Simulation summary

[DFT (r2SCAN)] ZrAuGaSn in Pmmm, Vac(Au) (q = 0), 32-atom host supercell: average DOS within approximately ±0.4 eV of the Fermi level = 0.416 states/eV per atom
[DFT (r2SCAN)] Sc3CoAg2 (010) in Cmmm, film thickness 6.8 Å: mean nearest-neighbor separation = 2.733 angstrom, slab thickness between the outermost nuclei = 4.823 angstrom, min. internuclear distance = 2.522 angstrom
[DFT (PBEsol)] MgNiSi in P4/nmm, Au(Ni), 1 out of 8: average DOS within approximately ±0.4 eV of the Fermi level = 0.492 states/eV per atom
[DFT (LDA)] Y2InN in Cmcm, (001) surface, 12.0 Å film: WF = 2.96 eV
[r2SCAN+D3(BJ)] Ca9Sn3O2 in P-3m1, Mg substituting for Ca (14-fold site), 1 in 18: substitutional energy = 1.34 eV
[PET-OMat-S (machine-learned potential)] Ni4Cu3Zn in I4/mmm: bulk modulus B_0 = 167 GPa
[PET-OMat-S (machine-learned potential)] Pt4Sn (101) in I4/m, film thickness 10.2 Å: specific surface energy = 1.32 J m⁻²
[r2SCAN+rVV10] Zn2SeTe in I-42d, (110) surface, 18.6 Å film: CBM depth below vacuum = 3.60 eV